When an In atom (neighbours O at 2.01, 2.05, 2.09, 2.18 and 2.37 Å; nearest metal Ga at 3.20 Å; 2.63 Å from the defect) at interstitial H (charge +1; as a hydroxyl; nearest metals Ga at 2.4 Å, Zn at 2.5 Å, In at 2.6 Å, In at 2.8 Å and Zn at 3.4 Å) in amorphous In-Ga-Zn oxide (In:Ga:Zn = 1:4:1) is calculated with DFT-r2SCAN (remark: such values missed their lab check, which had only other elements; a learned potential made the glass; the sign means little, as η is near 1), the C_Q (e²qQ/h) of ¹¹⁵In is -200 MHz and the quadrupolar asymmetry parameter ηQ is 0.96. When Ir at the Bi position in rhombohedral Bi2Se3 is calculated with DD-RSH-CAM, the dNN(Ir–Se) at q = 0 is 2.51 Å and the displacement of Ir from the lattice site in charge state 0 is 0.34 Å. We ran r2SCAN on HSE06 geometries on Y at the Hf position neighboring H in an interstitial position in m-HfO2 (charge -1, spin 1/2, about C1 symmetry, nucleus: H with 1 O at 0.98 Å, 1 Hf at 2.33 Å and 1 Y at 2.73 Å, part of the defect, 2.33 Å from the atom with the most spin) (remark: this charge is never the stable one) and found that its A_iso(¹H) is 8.84 MHz, its ¹H dipolar hyperfine coupling T (A∥ = a_iso + 2T) is 1.95 MHz and its local spin population from Voronoi analysis is 0.011 electrons. We ran DD-PBE0 on HSE06 geometries on Si at the Al position neighboring an O monovacancy in theta-Al2O3 (charge 0, spin 1/2, on the Al site with 4 O at a mean 1.77 Å and the O site with 3 Al at a mean 1.79 Å, about C1 symmetry, nucleus: O with 1 Si at 1.70 Å and 2 Al at 1.88 to 1.94 Å, 4.27 Å from the atom with the most spin) and found that its isotropic hyperfine parameter a for ¹⁷O is -45.7 MHz, its anisotropic ¹⁷O hyperfine coupling constant b (A∥ = a + 2b) is -4.83 MHz and its local spin population from Voronoi analysis is 0.030 electrons. We ran DFT-r2SCAN on Br-doped In2O3 (Ia-3, 4.8×10²⁰ cm⁻³, 1.04% of O sites substituted) (periodic dopants in the neutral charge state, lattice vectors of the r2SCAN-relaxed undoped host, spin-orbit effects omitted) (remark: not checked against measurements) and found that its dopant scattering strength for electrons 0.99 eV from the band edge at scattering vector 0.54 Å⁻¹, as rms matrix element times cell volume is 25 eV Å³. When the reaction AlBr2* → AlBr* + Br* on Mo(110) is calculated with harmonic transition-state theory on optB88-vdW//rev-vdW-DF2 (remark: the same calculation in rev-vdW-DF2 missed its lab check on barriers; no saddle, as the path falls straight to the products), the decadic logarithm of the forward rate coefficient in s⁻¹ at 200 °C is 12.4, the decadic logarithm of the forward rate coefficient in s⁻¹ at 300 °C is 12.4, the decadic logarithm of the forward rate coefficient in s⁻¹ at 400 °C is 12.4 and the base-10 logarithm of the per-site reverse rate constant in s⁻¹ at 300 °C and unit coverages is 6.1. When N-decorated O vacancy near the interface of amorphous HfO2 on amorphous In3GaZn2O8 (at a depth of 0.5 Å in amorphous In3GaZn2O8 from interface 1) is calculated with DFT-HSE06 (remark: one site in one model; the passivant doesn't stay bonded at the defect; its depth differs with its charge), the IAO partial charge on N (charge state +4) is 0.05 e. When Bi at the Al position in tetragonal ordered AlSb0.5As0.5 in P-4m2, No. 115 (ordered compound, μi set to the pure elements) is calculated with rev-vdW-DF2 with HSE06 band edges (remark: not checked against measurements), the formation energy with the Fermi level at midgap is 1.95 eV and the ground-state defect charge for EF − EV = Eg/2 is 0.00 e. When a supported Ir_3 cluster on bare m-ZrO2(-111) is calculated with r2SCAN+rVV10 (remark: this method missed its lab check; reactions weren't searched for, so a lower one may exist), the energy difference E(surface bonds broken) − E(lowest intact form) is -0.25 eV. We ran RPBE//rev-vdW-DF2 on the reaction Ir(CH2CH)(C2H4)(acac)* → Ir(C2H4)(acac)* + CH2CH* on Ir(100) (acac: acetylacetonate) and found that its energy barrier for the surface reaction from the adsorbed initial state is 0.85 eV. We ran DFT-HSE06 on vanadium at the Ti position in antiferrodistortive SrTiO3 (charge -1, spin 1, about C1 symmetry, nucleus: V with 6 O at 1.96 to 2.03 Å, part of the defect and with the most spin) (remark: transition-metal guests' couplings missed their lab check; some of the distortion may be the host's own; the orbital term is left out, and may be large) and found that its weakest principal component of the vanadium-51 hyperfine coupling is -25.9 MHz, its middle ⁵¹V HFC tensor eigenvalue (sorted by absolute value) is -172 MHz, its strongest principal component of the vanadium-51 hyperfine coupling is -177 MHz and its core-electron contribution to the ⁵¹V Fermi contact coupling is -225 MHz. When an ordered monolayer of the amine C6H7N (R-NH2 → RNH2*, R = phenyl) on pristine (10-10) face of AlN (3.24 molecules/nm², 1 per cell) is calculated with BEEF-vdW on rev-vdW-DF2 geometries (remark: this kind of calculation missed its lab check; such changes were mostly too negative; protons moved, so the layer isn't quite the equation's product), the vacuum level shift ΔE_vac on coating, excluding band bending is -0.70 eV.